Computed values

isolated In⁰–Cs⁰ atom pair, energies in the center-of-mass system, classical scattering by the repulsive branch of the lowest state identified
functional: scalar-relativistic PBE0
remark: not checked against measurements
momentum-transfer cross section at 100 eV: 5.93 Å²
momentum-transfer cross section at 300 eV: 3.72 Å²
momentum-transfer cross section at 1000 eV: 2.11 Å²
momentum-transfer cross section at 3000 eV: 1.13 Å²

isolated C⁰–Al⁰ atom pair, energies in the center-of-mass system, classical scattering by the repulsive branch of the lowest state identified
functional: scalar-relativistic PBE0
remark: not checked against measurements
momentum-transfer cross section at 100 eV: 1.75 Å²
momentum-transfer cross section at 300 eV: 0.866 Å²
momentum-transfer cross section at 1000 eV: 0.358 Å²
momentum-transfer cross section at 3000 eV: 0.126 Å²

isolated He⁰–O⁰ atom pair, energies in the center-of-mass system, classical scattering by the repulsive branch of the lowest state identified
functional: scalar-relativistic ωB97M-V
remark: not checked against measurements
momentum-transfer cross section at 100 eV: 0.545 Å²
momentum-transfer cross section at 300 eV: 0.258 Å²
momentum-transfer cross section at 1000 eV: 0.0832 Å²
momentum-transfer cross section at 3000 eV: 0.0214 Å²

isolated B⁰–Os⁰ atom pair, energies in the center-of-mass system, classical scattering by the repulsive branch of the lowest state identified
functional: scalar-relativistic LDA
remark: not checked against measurements
momentum-transfer cross section at 100 eV: 2.45 Å²
momentum-transfer cross section at 300 eV: 1.47 Å²
momentum-transfer cross section at 1000 eV: 0.718 Å²
momentum-transfer cross section at 3000 eV: 0.330 Å²

isolated Fe⁰–Pd⁰ atom pair, energies in the center-of-mass system, classical scattering by the repulsive branch of the lowest state identified
functional: scalar-relativistic MP2
remark: not checked against measurements; less sure, as one determinant describes the pair poorly; far from CCSD(T), as second order isn't enough
momentum-transfer cross section at 100 eV: 3.80 Å²
momentum-transfer cross section at 300 eV: 2.43 Å²
momentum-transfer cross section at 1000 eV: 1.38 Å²
momentum-transfer cross section at 3000 eV: 0.747 Å²

an isolated pair of neutral O and Zn atoms, lowest electronic state found, classical scattering by the repulsive part of the potential, by centre-of-mass energy
functional: scalar-relativistic ωB97M-V
remark: not checked against measurements
momentum-transfer cross section at 100 eV: 2.24 Å²
momentum-transfer cross section at 300 eV: 1.27 Å²
momentum-transfer cross section at 1000 eV: 0.618 Å²
momentum-transfer cross section at 3000 eV: 0.279 Å²

isolated Cs⁰–Bi⁰ atom pair, energies in the center-of-mass system, classical scattering by the repulsive branch of the lowest state identified
functional: scalar-relativistic CCSD(T)
remark: not checked against measurements
momentum-transfer cross section at 100 eV: 6.75 Å²
momentum-transfer cross section at 300 eV: 4.26 Å²
momentum-transfer cross section at 1000 eV: 2.43 Å²
momentum-transfer cross section at 3000 eV: 1.34 Å²

an isolated pair of neutral Be and Na atoms, lowest electronic state found, classical scattering by the repulsive part of the potential, by centre-of-mass energy
functional: scalar-relativistic r2SCAN
remark: not checked against measurements
momentum-transfer cross section at 100 eV: 1.34 Å²
momentum-transfer cross section at 300 eV: 0.656 Å²
momentum-transfer cross section at 1000 eV: 0.222 Å²
momentum-transfer cross section at 3000 eV: 0.0694 Å²

isolated Ge⁰–In⁰ atom pair, energies in the center-of-mass system, classical scattering by the repulsive branch of the lowest state identified
functional: scalar-relativistic Hartree-Fock
remark: not checked against measurements
momentum-transfer cross section at 100 eV: 4.56 Å²
momentum-transfer cross section at 300 eV: 2.93 Å²
momentum-transfer cross section at 1000 eV: 1.62 Å²

isolated I⁰–Os⁰ atom pair, energies in the center-of-mass system, classical scattering by the repulsive branch of the lowest state identified
functional: scalar-relativistic ωB97M-V
remark: not checked against measurements
momentum-transfer cross section at 100 eV: 5.79 Å²
momentum-transfer cross section at 300 eV: 3.80 Å²
momentum-transfer cross section at 1000 eV: 2.19 Å²
momentum-transfer cross section at 3000 eV: 1.23 Å²

isolated Si⁰–Cs⁰ atom pair, energies in the center-of-mass system, classical scattering by the repulsive branch of the lowest state identified
functional: scalar-relativistic ωB97M-V
remark: not checked against measurements
momentum-transfer cross section at 100 eV: 4.71 Å²
momentum-transfer cross section at 300 eV: 2.65 Å²
momentum-transfer cross section at 1000 eV: 1.30 Å²
momentum-transfer cross section at 3000 eV: 0.609 Å²

an isolated pair of neutral Si and Se atoms, lowest electronic state found, classical scattering by the repulsive part of the potential, by centre-of-mass energy
functional: scalar-relativistic LDA
remark: not checked against measurements
momentum-transfer cross section at 100 eV: 3.39 Å²
momentum-transfer cross section at 300 eV: 1.95 Å²
momentum-transfer cross section at 1000 eV: 0.985 Å²
momentum-transfer cross section at 3000 eV: 0.456 Å²

isolated H⁰–Ne⁰ atom pair, energies in the center-of-mass system, classical scattering by the repulsive branch of the lowest state identified
functional: scalar-relativistic r2SCAN
remark: not checked against measurements
momentum-transfer cross section at 100 eV: 0.406 Å²
momentum-transfer cross section at 300 eV: 0.170 Å²
momentum-transfer cross section at 1000 eV: 0.0475 Å²

isolated Si⁰–Sb⁰ atom pair, energies in the center-of-mass system, classical scattering by the repulsive branch of the lowest state identified
functional: scalar-relativistic PBE0
remark: not checked against measurements; the basis may hold a barely bound electron too tightly
momentum-transfer cross section at 3000 eV: 0.591 Å²

isolated Al⁰–Hg⁰ atom pair, energies in the center-of-mass system, classical scattering by the repulsive branch of the lowest state identified
functional: scalar-relativistic PBE0
remark: not checked against measurements
momentum-transfer cross section at 100 eV: 4.09 Å²
momentum-transfer cross section at 300 eV: 2.52 Å²
momentum-transfer cross section at 1000 eV: 1.30 Å²
momentum-transfer cross section at 3000 eV: 0.652 Å²

isolated Pd⁰–In⁰ atom pair, energies in the center-of-mass system, classical scattering by the repulsive branch of the lowest state identified
functional: scalar-relativistic Hartree-Fock
remark: not checked against measurements
momentum-transfer cross section at 100 eV: 5.38 Å²
momentum-transfer cross section at 300 eV: 3.44 Å²
momentum-transfer cross section at 1000 eV: 1.92 Å²
momentum-transfer cross section at 3000 eV: 1.05 Å²

neutral Sb atom interacting with a second neutral Sb atom in vacuum, energies in the center-of-mass system, classical scattering by the repulsive branch of the lowest state identified
functional: scalar-relativistic CCSD(T)
remark: not checked against measurements
momentum-transfer cross section at 100 eV: 5.66 Å²
momentum-transfer cross section at 300 eV: 3.69 Å²

isolated C⁰–Br⁰ atom pair, energies in the center-of-mass system, classical scattering by the repulsive branch of the lowest state identified
functional: scalar-relativistic LDA
remark: not checked against measurements
momentum-transfer cross section at 100 eV: 2.43 Å²
momentum-transfer cross section at 300 eV: 1.35 Å²
momentum-transfer cross section at 1000 eV: 0.609 Å²
momentum-transfer cross section at 3000 eV: 0.258 Å²

an isolated pair of neutral F and Te atoms, lowest electronic state found, classical scattering by the repulsive part of the potential, by centre-of-mass energy
functional: scalar-relativistic MP2
remark: not checked against measurements
momentum-transfer cross section at 100 eV: 3.24 Å²
momentum-transfer cross section at 300 eV: 1.98 Å²
momentum-transfer cross section at 1000 eV: 0.969 Å²
momentum-transfer cross section at 3000 eV: 0.450 Å²

an isolated pair of neutral Cd and Xe atoms, lowest electronic state found, classical scattering by the repulsive part of the potential, by centre-of-mass energy
functional: scalar-relativistic LDA
remark: not checked against measurements
momentum-transfer cross section at 100 eV: 5.62 Å²
momentum-transfer cross section at 300 eV: 3.63 Å²
momentum-transfer cross section at 1000 eV: 2.07 Å²
momentum-transfer cross section at 3000 eV: 1.11 Å²

isolated Ne⁰–Ba⁰ atom pair, energies in the center-of-mass system, classical scattering by the repulsive branch of the lowest state identified
functional: scalar-relativistic r2SCAN
remark: not checked against measurements; the basis may hold a barely bound electron too tightly
momentum-transfer cross section at 3000 eV: 0.498 Å²

isolated Cr⁰–Sb⁰ atom pair, energies in the center-of-mass system, classical scattering by the repulsive branch of the lowest state identified
functional: scalar-relativistic LDA
remark: not checked against measurements
momentum-transfer cross section at 100 eV: 4.53 Å²
momentum-transfer cross section at 300 eV: 2.79 Å²
momentum-transfer cross section at 1000 eV: 1.45 Å²
momentum-transfer cross section at 3000 eV: 0.763 Å²

isolated Co⁰–Ni⁰ atom pair, energies in the center-of-mass system, classical scattering by the repulsive branch of the lowest state identified
functional: scalar-relativistic r2SCAN
remark: not checked against measurements
momentum-transfer cross section at 100 eV: 3.14 Å²
momentum-transfer cross section at 300 eV: 1.97 Å²
momentum-transfer cross section at 1000 eV: 1.06 Å²
momentum-transfer cross section at 3000 eV: 0.565 Å²

isolated Ni⁰–Mo⁰ atom pair, energies in the center-of-mass system, classical scattering by the repulsive branch of the lowest state identified
functional: scalar-relativistic MP2
remark: not checked against measurements; less sure, as one determinant describes the pair poorly; far from CCSD(T), as second order isn't enough
momentum-transfer cross section at 100 eV: 3.69 Å²
momentum-transfer cross section at 300 eV: 2.39 Å²
momentum-transfer cross section at 1000 eV: 1.37 Å²
momentum-transfer cross section at 3000 eV: 0.738 Å²